DFT results

Crystal	Symmetry	Case	Method	Remark	vF (Fermi-surface average) [×10⁵ m/s]
YPd2Ge	No. 62	structure relaxed with r2SCAN, axes chosen so that a > b > c	HSE06	-	4.45
CaCu5-type LaCu5	-	geometry optimized at the r²SCAN level	PBEsol	-	5.06
LaI2	No. 139	geometry optimized at the r²SCAN level	HSE06	without dispersion, so weakly bound layers or chains may lie too far apart	6.09
Hf2In5	No. 127	geometry optimized at the r²SCAN level	LAK	-	5.32
MoP2	No. 36	structure optimized with r2SCAN, axes chosen so that b > c > a	PBEsol	-	4.19
Fe3C-type Pt3Si	-	geometry optimized at the r²SCAN level, axis convention c < a < b	r2SCAN	-	4.84
B2 RuGa	Pm-3m	r2SCAN structure	HSE06	-	8.43
SrPtSi	P213	r2SCAN structure	r2SCAN	-	6.24
Nb2GaC MAX phase	-	geometry optimized at the r²SCAN level	r2SCAN	-	5.68
D019 MgCd3	-	geometry optimized at the r²SCAN level	r2SCAN	-	11.6
Lu2Ni2In	No. 65	geometry optimized at the r²SCAN level, axis convention c < a < b	r2SCAN	-	6.11
YZnSn	No. 194	geometry optimized at the r²SCAN level	LAK	-	5.70